Simulation summary

Compound	Symmetry	Functional	Remark	Result
tetragonal SrAg2Si2	I4/mmm	r2SCAN	metallic, and in good metals electrons carry most of the heat	Wiedemann–Franz estimate of κe at T = 300 K 72 W/(m K); bulk-to-shear modulus ratio 1.67; longitudinal acoustic velocity 4.86 km/s; S-wave velocity VS 2.81 km/s; Debye sound velocity vD 3.11 km/s; characteristic Debye temperature Θ 340 K; κ_min 0.79 W/(m K)
orthorhombic Sr2GaRhO5	Cmc2_1	r2SCAN	-	bulk-to-shear modulus ratio 1.86; longitudinal acoustic velocity 5.51 km/s; S-wave velocity VS 3.08 km/s; Debye sound velocity vD 3.43 km/s; characteristic Debye temperature Θ 437 K; κ_min 1.2 W/(m K)
orthorhombic Be2Te7Cl6	Pnnm	r2SCAN+rVV10	-	mh* along a 0.74 m₀; m*h,∥c 1.4 m₀; mh* along b 2.8 m₀
hexagonal La3RuBi	P6_3/mmc	r2SCAN+rVV10	-	principal component of the electric field gradient at the lanthanum site 6.88 ×10²¹ V/m²; La-site field-gradient asymmetry parameter 0.76; absolute value of eQV_zz/h at the lanthanum nucleus 34.3 MHz; highest NQR transition frequency for La 6.89 MHz; principal component of the electric field gradient at the ruthenium site -13.2 ×10²¹ V/m²; Ru-site field-gradient asymmetry parameter 0.00